Simulation summary

Task: estimate the rev-vdW-DF2 result for the band of the in-plane vibration of H bonded to three Mo (the lower in wavenumber of 2 such; one mode per cell) at the reacting site after the step N2H4 → NHNH2* + H* (N2H4 dissociates at a bond to H) on Mo(110) with a (2×1) half-layer of O in threefold hollows (supercell cross-section 1.1 nm²) (remark: such values missed their lab check in r2SCAN+rVV10; the product may have lower forms).
Answer: harmonic vibrational wavenumber ν̃ 474 cm⁻¹